First-principles data

| Compound | Space group | System | Functional | E_strained − E_unstrained [meV per atom] | Uniaxial stress σ (positive in tension) [GPa] |
|---|---|---|---|---|---|
| Zr3S2Se4 | R3 | +2% axial strain in the [0001] direction | r2SCAN+D3(BJ) | 0.999 | 0.616 |